First-principles data

* Ta2Si [I4/mcm], -1.5% biaxial strain in the (001) plane: HSE lowest optical phonon frequency at Γ (imaginary shown as negative) 78.14 1/cm
* Zn3Al [Pm-3m]: PET-OMat-S (machine-learned potential) lowest optical phonon frequency at Γ (imaginary shown as negative) 98.68 1/cm